Calculated properties

* Ba2ZnBi2 (space group Ibam): r²SCAN+rVV10 bulk elastic modulus 33 GPa